Simulation summary

According to hybrid DFT (HSE06), the (100) surface plane of CuIn2AsS2 (#119) (d_slab = 4.1 Å) has a computed band gap of 1.77 eV.

According to DSH, Ba2SrCaSe4 (P2/m) has a computed band gap of 3.45 eV.

According to WC, the (010) surface of Ta5Ru (Cmmm) (13.7 Å film) has a computed band gap of 0.00 eV.

At the DFT (r2SCAN) level, the (10-10) surface plane of Sc3Pd2Zn3 (#189) (d_slab = 11.9 Å) shows a computed band gap of 0.00 eV.

According to hybrid DFT (HSE06), the (100) surface plane of WCo2Ni (#139) (d_slab = 7.2 Å) has a computed band gap of 0.00 eV.

At the r2SCANh level, In3BP4 (#25) shows a computed band gap of 1.17 eV.

According to PBEsol+DMFT, Ti5SeS3 (#8) has a computed band gap of 0.00 eV.

According to GAM, the (10-10) surface of Pd5Ni (R32) (5.4 Å film) has a computed band gap of 0.00 eV.

At the hybrid DFT (HSE06) level, the (110) surface plane of Sr2Si (#62) (d_slab = 4.3 Å) (remark: doubtful) shows a computed band gap of 0.28 eV.

According to DFT-PBEsol, the (110) surface of ZrPtIn (F-43m) (6.7 Å film) has a computed band gap of 0.00 eV.

According to hybrid DFT (HSE06), WCo2Pt (#119) has a computed band gap of 0.00 eV.

At the hybrid DFT (HSE06) level, MoGaO3 (#15) (remark: not the ground state; doubtful: the run may have ended in a false, metastable or unconverged electronic or spin state) shows a computed band gap of 1.98 eV.